compound, space group, system, method, remark, result
Al₂PdPt₂Zr₃Mg, Amm2, "(010) slab, 18.6 Å film", r2SCAN+SOC, -, density of states N(E) averaged over approximately E_F ± 0.2 eV 0.605 states/eV per atom
Pb₂SrTe₂Se, C2, -, r²SCAN, -, computed VBM–CBM gap 1.49 eV
GaNi₂Ti₂, P4/mbm, "(101) slab, 9.6 Å film", r2SCAN+rVV10, -, specific surface energy 2.40 J/m^2
InLiK₂As₂, Cmce, "(110) slab, 14.8 Å film", HSE12s, -, computed VBM–CBM gap 1.28 eV
MoW₆Ta₅, Immm, -, GGA-PBEsol, -, Θ_D (elastic) 313.3 K
Rh2O3(II)-type ferric oxide, -, "silicon on the oxygen site (Si_{O}) (site 1 of 2), 1 in 24", GGA-PBEsol, doubtful, substitution energy E_sub 2.86 eV
InSc₂N, P6₃/mmc, "(101̄0) slab, 5.6 Å film", LDA, -, E_vac − E_F 3.45 eV
β-lead(II) oxide, Pbcm, "silicon on the lead site (Si_{Pb}), 1 in 16", r2SCAN+rVV10, -, substitution energy E_sub -1.02 eV
Nb₆Ta, I4/mmm, "(100) slab, 4.9 Å film", HSE, -, E_vac − E_F 3.65 eV
HfGe, Fm3̄m, -, AM05, -, cell volume per atom 19.3 Å3/atom
Pt₄TiS₃Se₇, Cm, "antimony on the selenium site (Sb_{Se}) (site 5 of 7), 14.3% Sb", r2SCAN+D3(BJ), -, unit-cell parameter a 12.48 Å; unit-cell edge length b 3.653 Å; c-axis length 13.60 Å; average of the 3 shortest interatomic distances from the doping site 2.653 Å; volume change per atom -0.854 %
Ag₄Mg₂Sr, I4/mmm, "(100) slab, 3.6 Å film", HSE, -, computed VBM–CBM gap 0.00 eV
Ag₂Au₃Ba₃, Cmcm, -, GGA-PBEsol, without LO-TO splitting, highest optical phonon frequency at Γ 126 cm^-1
Mn₃ZnO₇, R3̄, -, vdW-DF-cx, not the ground state, largest atomic spin magnetic moment 2.701 Bohr magnetons
ordered Ta₁.₅Nb₀.₅Mo, P4/mmm, "(110) slab, 6.8 Å film", GGA-PBEsol, -, specific surface energy 2.84 J/m^2
BeCN₂, I4̄m2, "germanium on the carbon site (Ge_{C}), 1 in 9", LAK, doubtful: it includes the strain energy of another functional's geometry, substitution energy E_sub 4.19 eV